Crystal & Symmetry & Theory & Remark & Mixing energy relative to TiPtCu$_{2}$ and TiPtCo$_{2}$ in the P21/m structure [meV/atom] \\
\hline
TiPtCoCu & P2$_{1}$/m, #11 & BLYP & doubtful: it includes the strain energy of another functional's geometry & 28.84 \\